Computed values

Compound; Space group; System; Functional; Remark; Result
ferroelectric LiTaO3; R3c; Sb on Li's site; r²SCAN; -; "nearest-neighbour distance dNN of Sb (neighbour: O), charge +4 1.96 Å; off-center displacement of Sb (charge state +4) 0.15 Å; nearest-neighbour distance dNN of Sb (neighbour: O), charge +2 2.22 Å; off-center displacement of Sb (charge state +2) 0.14 Å"
Pb2ZrTiO6; R3m; Sb on Pb's site, on the 3a site with 9 O neighbours at a mean 2.77 Å; DD-RSH-CAM; this charge state isn't settled; "nearest-neighbour distance dNN of Sb (neighbour: O), charge +3 1.93 Å; off-center displacement of Sb (charge state +3) 0.64 Å; nearest-neighbour distance dNN of Sb (neighbour: O), charge +1 1.99 Å; off-center displacement of Sb (charge state +1) 0.38 Å; nearest-neighbour distance dNN of Sb (neighbour: O), charge 0 1.99 Å; off-center displacement of Sb (charge state 0) 0.35 Å"